Calculated properties

Within HISS+SOC, hexagonal GaPtHf (P63/mmc, no. 194) (remark: doubtful: it relaxed to a cell whose proportions differ from the given one's by over 8%) is found to have a mean density of states in a window of roughly ±0.2 eV centred on E_F of 0.497 states/eV per atom.
Within r2SCAN+D3(BJ), MoP2 (C2/m) is found to have a mean density of states in a window of roughly ±0.2 eV centred on E_F of 0.210 states/eV per atom.
Within HSEsol, orthorhombic Al3PdTaTi (Amm2, no. 38) is found to have a mean density of states in a window of roughly ±0.2 eV centred on E_F of 0.288 states/eV per atom.
tetragonal NiMn2Co (P4/mmm, no. 123) (with the lattice vectors of CoPt2Ni) was studied in r2SCAN+SOC, where its mean density of states in a window of roughly ±0.2 eV centred on E_F equals 0.506 states/eV per atom, its max. atomic spin moment m_s equals 3.775 Bohr magnetons and its largest orbital moment magnitude on any atom equals 0.060 Bohr magnetons.